Simulation summary

formula; symmetry; theory; excess enthalpy over a mechanical mixture of R-3 In3ScO6 and R-3 La3ScO6 [meV per atom]
LaIn2ScO6; P1; DFT-HSE06; 40.04